Computed values

* ordered In0.25Ga0.5Al0.25Sb (R3m), +2% (11-20) biaxial strain, out-of-plane dimension fixed: PET-OMAD-S (machine-learned potential) strain energy per atom 8.150 meV per atom, mean biaxial stress (tension positive) 2.066 GPa